Computed values

Calculations on gaseous FeF(CO)2 (name: dicarbonylfluoroiron) with ωB97M-V//ωB97X-D3(BJ) (remark: a ground state's spin is unsure) yield a Fe 3d share of the orbital emptied by vertical ionization of 54 %, a C 2p share of the orbital emptied by vertical ionization of 21 %, a O 2p share of the orbital emptied by vertical ionization of 13 %, a F 2p share of the orbital emptied by vertical ionization of 5 %, a share of the orbital emptied by vertical ionization that lies outside the free atoms' occupied shells of 4 % and a root-mean-square radius of the orbital emptied by vertical ionization of 1.6 Å.
With ωB97M-V/C-PCM//B3LYP-D4, we obtain for the aqueous oxidation of the Si-C bond of Si(OH)3-CH3 (a cluster model of a low-k organosilicate) by HO2⁻ (stepwise oxidation mechanism, 3 additional explicit waters, etchant concentration 1 mol/L) (remark: this method missed its lab check; probably too high, as this functional overestimates saddles with a long O-O bond) a Gibbs energy of the second transition state relative to the separated reactants (C-O forms, Si-C breaks, O-O breaks and H transfer, 25 °C) of 111.5 kJ/mol.